DFT results

orthorhombic BaPbZr2O6 in Pmm2, ε_[001] = -1.5%, uniaxial / vdW-DF / strain energy: 1.977 meV atom⁻¹ / axial stress under uniaxial loading (tensile positive): -2.681 GPa
monoclinic RuCo2NiSi8 in P2/m, (100) in-plane biaxial strain of -3.6% / r2SCAN / density of states within about 0.4 eV of the Fermi energy: 0.329 states/eV per atom
trigonal HfZr2CN2 in P3m1 / PET-OMAD-S (machine-learned potential) / volume per atom: 12 A^3/atom
Cd3HgS2Se2 in Pmm2, +0.75% biaxial strain in the (100) plane / PBE+D3(BJ) / volume per atom: 27 A^3/atom